Computed values

| compound | space group | system | functional | remark | result |
|---|---|---|---|---|---|
| cubic ZrN | Fm-3m | molybdenum diffusion by exchange with a vacancy, replacing zirconium, with a zirconium-site vacancy as its partner | PBEsol on r²SCAN geometries | the same calculation in r2SCAN missed its lab check | diffusion activation energy at constant vacancy concentration 3.94 eV |
| Σ37 (610)[001] symmetric tilt grain boundary in fcc Rh | - | - | PBEsol | not checked against measurements | interfacial work of separation 4.23 J/m2 |
| hydroxylated bixbyite In2O3(111), with 3.4 bridging OH per nm² | - | gain peak (mostly the antisymmetric deformation of CH3 bonded to Si) in the infrared difference spectrum (after less before, reacting groups only, field normal to the surface, 20 cm-1 line width) of the step O-H* + SiMe3(NMe2) → O-SiMe3* + HNMe2, 1.8 nm² cell | r²SCAN+rVV10 | such values missed their lab check in r2SCAN+rVV10; noisy force constants; the product may have lower forms | harmonic vibrational wavenumber ν̃ 1464 1/cm |
| bilayer of α-In2Se3-type Ga2Se3 (fourfold side down) in AbBcA CaAbC stacking | - | anion positions in capital letters, lowest atomic plane first | HSE06-D3(BJ) on r²SCAN+rVV10 geometries | not checked against measurements; sensitive to the layer spacing, which this method didn't relax | energy relative to AbBcA BcCaB stacking 11.56 meV per unit cell |
| monoclinic InGaZnO4 | P2/m | lithium–tungsten defect pair (Li_Zn–W_In), ordered-cation model, ground-state structure for each q | HSE06 | not checked against measurements | Ω_rel for q = +1 with E_F at the valence-band maximum -2.4 Å^3; relaxation volume ΔV_rel of the +1 charge state, Fermi energy at the conduction band edge 1.3 Å^3 |
| heavily tantalum-doped In2O3 (Ia-3) with 6.25% indium-site substitution (1.9×10²¹ cm⁻³) | - | uncharged dopants in a regular array, each next to 6 oxygen atoms, r2SCAN lattice as before doping, point symmetry 2 at the dopant, SOC ignored | r²SCAN | not checked against measurements; another form is close in energy, and other methods may prefer it; a negative gap means that bands overlap; its carriers just fill a band of the ordered array, and might be free in a random alloy | calculated E_LUMO − E_HOMO of the doped cell over the sampled k-points -0.087 eV |
| H transfer from adsorbed CH3CHCH to the Si/Ti-terminated C54-TiSi2(131) surface (unit cell with a < b < c) to give CH2CHCH* and H* | - | - | rev-vdW-DF2 | this method missed its lab check | activation energy from the adsorbed reactant 0.32 eV |
| gaseous GaHBr2 | - | name: dibromohydridogallium | r²SCAN-D4//ωB97X-D3(BJ) | this method's mean absolute error is over its lab check's limit | vertical ionization potential 10.27 eV |
| β-phase Ga2O3(010) surface after hydroxylation, with areal densities of 5.8 nm⁻² for terminal OH and 5.8 nm⁻² for bridging OH | - | reaction O-H* + SnCl4 → O-SnCl3* + HCl (first ligand exchange), A = 1.37 nm² per surface cell | RPBE//r²SCAN+rVV10 | not checked against measurements | adsorption energy before reaction (negative if bound) -0.19 eV; energy of the separated products relative to the separated reactants 0.60 eV; reaction energy from separated reactants to separated products, best site found 0.28 eV; reaction energy excluding product desorption (separated reactants to adsorbed products) 0.95 eV; E_des (product) -0.35 eV |
| Ga dangling bond back-bonded to three N atoms near the SiO2/GaN(1-100) interface | - | GaN side of interface 2, d = 0.7 Å | HISS | one site in one model; the same calculation in HSE06 failed its lab check on Si and SiC | effective Hubbard correlation energy U of the defect at charge 0 1.01 eV |
| Ge monolayer on Si(001)-(2×1), bare except at the reaction site | - | reaction SiH2* → SiH* + H* (decomposition of an adsorbed fragment; the group's H moves to a surface Ge atom that is two bonds from its site) bridging the two atoms of one dimer (Ge and Ge), A = 2.36 nm² per surface cell | RPBE//r²SCAN+rVV10 | r2SCAN+rVV10 missed its lab check on barriers; the path was followed in a higher electronic state | barrier height 1.30 eV; E_a,rev 0.63 eV |
| reaction ZrCl4* + H* → ZrCl3* + HCl* on Si-terminated ZrSi2(021) (axes c < a < b) | - | - | rev-vdW-DF2 | this method missed its lab check; the saddle is mainly another motion than the bond's breaking | energy barrier measured from the isolated adsorbed reactants 1.51 eV |
| Ru(0001) (clean surface) | - | bis(cyclopentadienyl)ruthenium adsorbed on a full inhibitor layer of bis(dimethylamino)dimethylsilane (bound by SiMe2(NMe2)2 → SiC6H17N2* + ½ H2; 1.9 per nm²), less one molecule per cell,, A = 1.57 nm² per cell | transition-state theory on rev-vdW-DF2//r²SCAN+rVV10 | not checked against measurements; it binds more strongly between the inhibitors; rates may be too high at low temperature; with estimated vibrations | Arrhenius activation energy E_a,des for desorption of the intact molecule, T = 250 °C 0.79 eV; base-10 logarithm of the rate constant for desorption of the intact molecule in s⁻¹ at 150 °C 6.8; base-10 logarithm of the rate constant for desorption of the intact molecule in s⁻¹ at 250 °C 8.7; base-10 logarithm of the rate constant for desorption of the intact molecule in s⁻¹ at 350 °C 9.9 |
| wurtzite AlN with Sc on 33.3% of the cation sites | - | (0001) film at +2% biaxial strain, one quasi-random Al32Sc16N48 cell, lowest unconstrained path found for polarization reversal in 48 formula units | r²SCAN+rVV10 | not checked against measurements | polarization switching barrier 53.6 meV per formula unit |
| one adsorbed Ag atom on an Ir(111) substrate | - | - | transition-state theory on PBEsol with r²SCAN+rVV10's prefactor | the same calculation in r2SCAN+rVV10 missed its lab check on barriers | surface-diffusion hop rate per path, lowest-barrier direction, 25 °C 1.4e+10 s⁻¹; surface-diffusion hop rate per path, lowest-barrier direction, 100 °C 3.6e+10 s⁻¹ |
| surface decomposition of SiBr3I* to SiBr3* + I* on the Si termination of TaSi2(10-12) | - | - | harmonic transition-state theory on r²SCAN+rVV10//rev-vdW-DF2 | the same calculation in rev-vdW-DF2 missed its lab check on barriers | log10 of the forward rate constant in s⁻¹ at 200 °C 10.0; log10 of the forward rate constant in s⁻¹ at 300 °C 10.4; log10 of the forward rate constant in s⁻¹ at 400 °C 10.7; log10 of the probability of reaction per surface impingement from the gas at 300 °C -2.3 |